Calculated properties

[HSE06 hybrid DFT] Nb₆WCN₆ (space group P3m1, #156): ΔE_f = -1.10 eV per atom
[HSE06 hybrid DFT] FeBi₂(101) surface (space group I4/mcm, #140), 4.4 Å thick film: net spin moment = 1.05 μB/atom
[HISS] pyrite-type FeTe2 (space group Pa-3), (001) surface, 15.4 Å film (remark: doubtful: this k-mesh is coarse for a metal): electron affinity χ = 4.42 eV
[HSE06 hybrid DFT] Zr6RhSb2 (space group P31m): DOS near E_F (about ±0.4 eV) = 0.562 states/eV per atom
[MACE-MPA-0 (machine-learned potential)] Cr₃Fe₂Al₆ (space group Immm, #71): cell volume per atom = 14.1 Å^3/atom
[r2SCAN meta-GGA] RbLuO₂(112̄0) surface (space group P6₃/mmc, #194), 6.8 Å thick film: surface energy = 0.96 J/m²
[DFT-LDA] Ag₂In₄AsPTe₄ (space group C222, #21) (remark: doubtful: it includes the strain energy of another functional's geometry): ΔE_f = -0.18 eV per atom
[HSE12] MnMoP2 (space group P63/mmc): net spin moment = 0.69 μB/atom
[GAM] CaMg₆Zn₆ (space group P6/mmm, #191) (remark: doubtful: it includes the strain energy of another functional's geometry): ΔE_f = -0.01 eV per atom
[HSE06 hybrid DFT] Zr₂NiSi₂ (space group C2/m, #12), point defect Ge_Si (4-fold site), 1 in every 12 substituted: DOS near E_F (about ±0.4 eV) = 0.387 states/eV per atom
[PBEsol+DMFT] MnFeGe (space group Cmcm, #63): computed band gap E_g = 0.00 eV
[r2SCAN+rVV10] CaNiRuGe2 (space group I-4m2), neutral Ni-on-Ge antisite, 25-atom cell: DOS near E_F (about ±0.4 eV) = 0.506 states/eV per atom
[r2SCAN meta-GGA] VCr, film with its surfaces parallel to the (010) planes, parent-cubic {110} orientation, thickness of about 10 Å, with replacement of the outermost chromium by molybdenum: E_vac − E_F = 5.02 eV
[vdW-DF3-opt1] BaZrIr(100) surface (space group P4/nmm, #129), 11.7 Å thick film: DOS near E_F (about ±0.2 eV) = 1.232 states/eV per atom
[DFT (PBEsol)] LaIr2GeSi (space group I4mm), (100) surface, 8.3 Å film: DOS near E_F (about ±0.2 eV) = 0.504 states/eV per atom
[DFT (PBEsol)] Pd7In (space group I4/mmm): elastic constant C33 = 227.3 GPa, elastic constant C44 = 82.74 GPa, Poisson's ratio (Voigt–Reuss–Hill average) = 0.372, longitudinal sound velocity v_l (polycrystalline) = 4.675 km s⁻¹, transverse sound velocity v_t of the polycrystalline aggregate = 2.108 km s⁻¹, Debye temperature from elastic wave velocities = 286.6 K